According to GGA-PBEsol, Co3PtN (P-4m2) (remark: not the ground state) has a ΔH_f of -0.02 eV/atom.
At the GGA-PBEsol level, Sc2AsTe (#194) shows a ΔH_f of -1.41 eV/atom.
At the PET-OMat-S (machine-learned potential) level, Ga2CuRh4Fe (#123) shows a ΔH_f of -0.40 eV/atom.
According to SCAN+rVV10, FeAsP (#10) has a ΔH_f of -0.34 eV/atom.
According to PBEsol+D3(BJ), Ca2InSbO6 (R3) has a ΔH_f of -2.33 eV/atom.
At the r²SCAN level, VRh2Ga (I4/mmm) shows a ΔH_f of -0.62 eV/atom.
According to rSCAN, GaCuSi2O6 (#146) (remark: doubtful: it includes the strain energy of another functional's geometry) has a ΔH_f of -2.13 eV/atom.
According to MACE-MPA-0 (machine-learned potential), Ag4IrPtNi2Al8 (Fmm2) has a ΔH_f of -0.40 eV/atom.
According to optB88-vdW, Al8AgNi6Rh (#65) (remark: doubtful: it includes the strain energy of another functional's geometry) has a ΔH_f of -0.61 eV/atom.
At the HSE06+D3(BJ) level, Mo3NbSe6Te2 (#156) (remark: doubtful: it includes the strain energy of another functional's geometry) shows a ΔH_f of -0.67 eV/atom.
According to optB88-vdW, Sn3In8 (#12) (remark: doubtful: it includes the strain energy of another functional's geometry) has a ΔH_f of 0.03 eV/atom.
At the HSE level, Zr2MoHfSi4 (#47) shows a ΔH_f of -0.40 eV/atom.
At the GGA-PBEsol level, CuPdLa2O6 (#148) shows a ΔH_f of -2.11 eV/atom.
According to GGA-PBEsol, MoNbF6 (#123) (remark: doubtful: the cell isn't fully relaxed) has a ΔH_f of -2.33 eV/atom.
At the MS-B86bl level, Al4Ga2LuP7 (#44) (remark: doubtful: it includes the strain energy of another functional's geometry) shows a ΔH_f of -0.61 eV/atom.
At the HSE level, LaKBr4 (#123) shows a ΔH_f of -2.15 eV/atom.
At the DFT-LDA level, HfPt2S6 (P-31m) shows a ΔH_f of -0.92 eV/atom.
According to HSE, Pd6Zn2B (#225) (remark: doubtful: it includes the strain energy of another functional's geometry) has a ΔH_f of -0.56 eV/atom.
According to r²SCAN, AlHg2RbTe4 (#23) has a ΔH_f of -0.57 eV/atom.
At the HSE level, SnAlAgS4 (#5) shows a ΔH_f of -0.61 eV/atom.
At the rev-vdW-DF2 level, SnHfS2Se2 (#164) shows a ΔH_f of -0.93 eV/atom.
According to RPA@r2SCAN, Ni3W (#194) has a ΔH_f of 0.02 eV/atom.
According to HSE, TiGeO4 (I-4m2) (remark: doubtful: it includes the strain energy of another functional's geometry) has a ΔH_f of -2.45 eV/atom.
According to GGA-PBEsol, AgCo2Nb (#221) has a ΔH_f of 0.10 eV/atom.
At the PET-OMat-S (machine-learned potential) level, NiAlMo8Ta2 (#2) shows a ΔH_f of -0.03 eV/atom.
According to PET-OMat-S (machine-learned potential), Ni3ZrGe2 (#194) has a ΔH_f of -0.53 eV/atom.
At the HSE level, Al4Nb2Zr (#139) (remark: doubtful: it includes the strain energy of another functional's geometry) shows a ΔH_f of -0.51 eV/atom.
According to rev-vdW-DF2, Mn2Sr2CP2 (#12) (remark: doubtful: it includes the strain energy of another functional's geometry) has a ΔH_f of -0.69 eV/atom.
According to DFT-LDA, NbRuCo4 (F-43m) (remark: doubtful) has a ΔH_f of -0.11 eV/atom.
At the r2SCAN+rVV10 level, SnMnLi2S4 (#7) shows a ΔH_f of -1.13 eV/atom.
According to DFT-LDA, W3MoSe6Te2 (Pmm2) (remark: doubtful: it includes the strain energy of another functional's geometry) has a ΔH_f of -0.49 eV/atom.
According to GGA-PBEsol, Cu2CaO3 (#59) has a ΔH_f of -1.44 eV/atom.